Task: estimate the optB86b-vdW result for a bilayer of α-In2Se3-type In2S3 (fourfold side down) on α-In2Se3-type In2S3 (fourfold side up) in AcBbA BcCaB stacking (under a vertical pressure of 1 GPa, sites lettered from the bottom, anions in capitals) (remark: not checked against measurements; a layer's own planes slip at some shifts, so it may keep its form only by symmetry).
Answer: valence band maximum relative to the vacuum above -7.159 eV and conduction band minimum relative to the vacuum above -6.223 eV

Task: estimate the r²SCAN on HSE06 geometries result for a C_Al-Zr_Al pair in alpha-Al₂O₃ (charge +1, spin 1/2, about C3 symmetry, nucleus: O with 2 Al at 1.77 to 1.80 Å and 1 Zr at 2.00 Å, 2.66 Å from the atom with the most spin, mean of 3 alike) (remark: this charge is never the stable one; in a test radical the isotropic part was over 25% off the all-electron value).
Answer: isotropic ¹⁷O hyperfine coupling a -7.81 MHz and axial ¹⁷O hyperfine coupling b (A∥ = a + 2b) -3.46 MHz

Task: estimate the r²SCAN ΔSCF on r²SCAN+rVV10 geometries result for a Ru atom (bonded to 9 C, and to Ge of the surface) of intact adsorbed RuCp2 on Ge(100)-p(2×2) (clean, buckled dimers) (surface coverage 0.78 nm⁻²) (remark: its lab check passed, but had no case like this; partly dissociated, with a bond stretched by over 18%; its calibration, in a metal, may not carry over; less sure for a transition metal in a compound).
Answer: core-level Ru 3d5/2 binding energy (from the vacuum level of the adsorbate-free surface, calibrated to one measured line) 285.42 eV

Task: estimate the HSE06 result for an O atom (bonded to 2 Si at 1.67 to 1.71 Å and 1 Hf at 2.44 Å; 3.2 Å from the defect's centre; 1.5 Å into the amorphous SiO2 from the interface) at interstitial H (charge +1; 0.1 Å into the amorphous SiO2 from the interface) in a stack of amorphous HfO₂ film on amorphous SiO₂ (remark: one small model of the interface).
Answer: intrinsic-atomic-orbital (IAO) charge of O (ground state) -0.88 e

Task: estimate the collision theory for hard spheres 5 Å across result for the metathesis reaction Rh(CH₃)₂Cl + Al(CH₃)₃ → Rh(CH₃)₃ + Al(CH₃)₂Cl in the gas phase (remark: not checked against measurements; no saddle was found, and the real rate may be far lower; one step's saddle wasn't found in DFT).
Answer: log10 of an upper bound on the rate constant in cm³ molecule⁻¹ s⁻¹ (100 °C, high-pressure limit) -9.5, log10 of an upper bound on the rate constant in cm³ molecule⁻¹ s⁻¹ (200 °C, high-pressure limit) -9.5, log10 of an upper bound on the rate constant in cm³ molecule⁻¹ s⁻¹ (300 °C, high-pressure limit) -9.4 and log10 of an upper bound on the rate constant in cm³ molecule⁻¹ s⁻¹ (400 °C, high-pressure limit) -9.4

Q: What does PW6B95-D3(BJ)//ωB97X-D3(BJ) give for the gas-phase protolysis Ti(N(CH3)2)2Cl2 + CH3OH → Ti(N(CH3)2)2(CH3O)Cl + HCl (remark: the same calculation in ωB97M-V missed its lab check on activation energies; the saddle lies below the separated products)?
A: The activation enthalpy at 298 K (from separated reactants, singlet path) is 16.6 kJ/mol.

Q: What does RPBE//rev-vdW-DF2 give for the reaction Rh(EtCp)(cod)* → Rh(cyclo[CH2CH2CHCHCH2CHCHCH])(EtCp)* + H* on Rh(211) precovered with 7.9 O per nm² (1.78 nm² cell, cod: 1,5-cyclooctadiene) (remark: the layer rearranges into a higher form than its reference, and a lower one may exist)?
A: The energy of the transition state relative to the gas-phase reactant is 2.83 eV.

Task: estimate the result of a mean-field microkinetic model on optB88-vdW//rev-vdW-DF2 (worse than guessing on published processes) for thermal ALD of Ni on Ni(111) from Ni(EtCp)2, then O3, then H2 (doses: 10 Pa for 2 s then 100 Pa for 10 s then 100 Pa for 10 s, with 5 s purges) (remark: this model missed its lab check; the model has no sink for the precursor's carbon, so any that stays limits growth; no sign that the precursor is stable).
Answer: highest temperature of the ALD window (scanned from 50 to 400 °C) 400 °C

Q: What does r²SCAN+rVV10 give for a loss peak (mostly the O-H stretch of OH bonded to Ga and In) in the infrared difference spectrum (after less before, reacting groups only, field normal to the surface, 20 cm-1 line width) of the step O-H* + O-AlMe2* → (O)2AlMe* + CH4 (earlier: AlMe3 monomer binds at O-H and loses Me as CH4) on amorphous InGaZnO₄ with 6.9 OH/nm² (in-plane cell area of 1.2 nm²) (remark: not checked against measurements; one small patch, and a learned potential made the glass; noisy force constants; the product may have lower forms)?
A: The infrared intensity lost (per cell, as that of one line of the same height) is 24 km/mol.

Task: estimate the HSE06 on r²SCAN geometries result for an O atom (bonded to 1 In, 1 Ga and 2 Zn; 1.91 Å from the defect) at interstitial H (charge +1; as a hydroxyl; nearest metals Zn at 2.4 Å, Zn at 2.4 Å, Zn at 2.5 Å, Zn at 2.7 Å and In at 2.7 Å) in amorphous oxide with a metal composition of In:Ga:Zn = 1:1:4 (remark: such values missed their lab check; a learned potential made the glass).
Answer: quadrupole coupling C_Q of ¹⁷O 2.48 MHz

Q: What does LAK on r²SCAN geometries give for an In atom (neighbours O at 2.12, 2.15, 2.18, 2.21 and 2.22 Å; H at 1.80 Å; nearest metal In at 3.00 Å; 1.8 Å from the defect) at an O vacancy with one H 4.0 Å away (charge -1; as H on metal; the missing O was bonded to 4 In; the metals nearest to the vacant site are In at 1.7 Å, In at 1.9 Å, In at 2.0 Å, Zn at 3.7 Å and Ga at 3.8 Å) in amorphous In-Ga-Zn oxide (In:Ga:Zn = 4:1:1) (remark: such values missed their lab check, which had only other elements; a learned potential made the glass; metals trap two of the electrons, and in HSE06 such forms are almost never as stable as charge +1)?
A: The quadrupole coupling C_Q of ¹¹⁵In is -161 MHz and the field-gradient asymmetry η is 0.22.

Task: estimate the r2SCAN result for a Ga_Si-Kᵢ pair in low quartz (SiO₂) (in the q = 0 charge state) (remark: such values missed their lab check).
Answer: initial-state O 1s binding-energy shift from the perfect crystal (one atom 3.1 Å from the defect's centre, the lower in value of 2 sorts there) -0.98 eV, initial-state O 1s binding-energy shift from the perfect crystal (one atom 3.1 Å from the defect's centre, the higher in value of 2 sorts there) 0.07 eV, initial-state O 1s binding-energy shift from the perfect crystal (one atom 3.4 Å from the defect's centre) 0.18 eV, initial-state O 1s binding-energy shift from the perfect crystal (one atom 3.6 Å from the defect's centre) 0.47 eV, initial-state O 1s binding-energy shift from the perfect crystal (one atom 3.7 Å from the defect's centre) 0.51 eV and initial-state O 1s binding-energy shift from the perfect crystal (one atom 3.9 Å from the defect's centre) 0.50 eV

Task: estimate the rev-vdW-DF2//r²SCAN+rVV10 result for the reaction O-H* + WF6 → O-WF5* + HF (first ligand exchange) on β-Ga₂O₃(010), hydroxylated, terminal OH 5.8 nm⁻², bridging OH 5.8 nm⁻² (A = 1.37 nm² per surface cell) (remark: r2SCAN+rVV10 missed its lab check on barriers; a higher saddle may lie on the way; a lower path may exist; a more strongly bound state lies off this path).
Answer: activation barrier (from the adsorbed state) 0.58 eV

Task: estimate the r2SCAN result for O-site N with added H close to the a-HfO₂/a-In₃GaZn₂O₈ interface (d_int = 2.6 Å (in a-In₃GaZn₂O₈, from interface #1)) (remark: one site in one model; the passivant doesn't stay bonded at the defect; this method missed its lab check).
Answer: O-H bond length (charge state +5) 0.989 Å, harmonic O-H stretch wavenumber (charge state +5) 3236 cm-1, anharmonic O-H stretch wavenumber (charge state +5) 2891 cm-1, harmonic O-D stretch wavenumber (charge state +5) 2356 cm-1 and anharmonic O-D stretch wavenumber (charge state +5) 2177 cm-1

Task: estimate the r2SCAN result for N_O near the Al₂O₃/GaN(0001) interface (Ga-face (0001) GaN against a-Al₂O₃, interface 1, 1.1 Å into the amorphous side, local environment 2 Al + 1 Ga) (remark: one site in one model; includes a wider rearrangement of the stack; its depth differs with its charge; the same calculation in HSE06 missed its lab check).
Answer: effective correlation energy U (charge +1) -1.58 eV and effective correlation energy U (charge 0) 2.37 eV

Task: estimate the HSE06 on r²SCAN geometries result for SnO2 (P42/mnm) with I on 3.12% of the O sites (1.7×10²¹ cm⁻³) (periodic array of neutral dopants, at the undoped r2SCAN lattice, site symmetry m, no spin-orbit coupling) (remark: this method missed its lab check; the host is distorted throughout the cell; another form is close in energy, and other methods may prefer it).
Answer: computed change in the band gap on doping (between the host-like band edges) 0.090 eV